DFT results

Ag6SnSb [P4/mmm], Pb_{Sn}, 1 out of 4 | rMS-RPBEl (remark: doubtful: it includes the strain energy of another functional's geometry) | substitution energy: 0.45 eV